First-principles data

compound  symmetry  theory  remark  energy of mixing from Ac4N2O3 and Ac4N2Se3 in the C2/m structure [meV/atom]
Ac4N2SeO2  C2/m  DFT (r2SCAN)  doubtful: the cell and its end members may not have kept one structure  71.82